1. Ga4V2Zn (space group I4/mmm): GGA-PBEsol (remark: without LO-TO splitting) ω_max(Γ) 311 cm⁻¹
2. Ti3Hf2N4 (space group P-3m1): SevenNet-0 (machine-learned potential) formation energy from the elements -1.64 eV atom⁻¹